DFT results

crystal, method, remark, result
cubic CuS2 (110)/hexagonal WS2 (0001) junction, r2SCAN+rVV10, this method failed a lab check: work of separation, ideal work of separation 0.28 J/m²
P42/mnm MoO2(100) on Fm-3m LiI(100), r2SCAN+rVV10 with HSE06 band edges, this method failed a lab check: a barrier's change between two metals on one substrate, φ_Bn 4.91 eV; φ_Bp 0.05 eV